Calculated properties

transition-state theory on rev-vdW-DF2//r2SCAN+rVV10 (no better than guessing on published processes) run on Si0.5Ge0.5(100)-(2×1), with one H on each dimer atom versus amorphous SiO2 with 4.1 OH per nm², initial uptake of (cyclopentadienyl)tris(dimethylamido)hafnium with no inhibitor, precursor at 10 Pa (remark: this method missed its lab check on sticking probabilities; first steps on ideal surfaces, not a film's selectivity; one patch of a glass that a learned potential made; the slab has a lower form; this approach missed its lab check on selectivity) finished: log10 of the uptake rate on SiGe:H relative to that on SiO2, 150 °C = -3.0, log10 of the uptake rate on SiGe:H relative to that on SiO2, 250 °C = -3.7, log10 of the uptake rate on SiGe:H relative to that on SiO2, 350 °C = -4.0